- GdBiCr2O8 (I-4m2): r²SCAN+rVV10 ρ 6.04 g/cm³, energy relative to the most stable decomposition products 38 meV atom⁻¹, cohesion energy 5.37 eV per atom
- BiScTeO6 (P-31c): r²SCAN+rVV10 ρ 6.59 g/cm³, energy relative to the most stable decomposition products 33 meV atom⁻¹, cohesion energy 4.93 eV per atom
- O3-NaScO2 (R-3m): r²SCAN ρ 3.56 g/cm³, energy relative to the most stable decomposition products -195 meV atom⁻¹, cohesion energy 5.81 eV per atom
- PrNiGe2 (Cmcm): r²SCAN ρ 7.61 g/cm³, energy relative to the most stable decomposition products -37 meV atom⁻¹, density of states at the Fermi level 0.43 per eV per atom
- trigonal Ta3SI3Br4 (P3m1, #156): rev-vdW-DF2 ρ 6.98 g/cm³, energy relative to the most stable decomposition products 10 meV atom⁻¹
- hexagonal Al3BC3 (P6_3/mmc, #194): r²SCAN+rVV10 ρ 2.68 g/cm³, energy relative to the most stable decomposition products 6 meV atom⁻¹, cohesion energy 6.02 eV per atom; vs measured: Al3BC3 (phase not stated): density 2.58 g/cm³ (ceramic)
- hexagonal Zr5GeSb3 (P6_3/mcm, #193): r²SCAN+rVV10 ρ 7.86 g/cm³, energy relative to the most stable decomposition products -28 meV atom⁻¹, cohesion energy 5.63 eV per atom, density of states at the Fermi level 0.48 per eV per atom
- orthorhombic RbPbPS4 (P2_12_12_1, #19): r²SCAN ρ 3.87 g/cm³, energy relative to the most stable decomposition products -29 meV atom⁻¹, cohesion energy 3.51 eV per atom; vs measured: RbPbPS4 (phase not stated): density 4.053 g/cm³ (153 K, X-ray density, below the 182-184 K transition)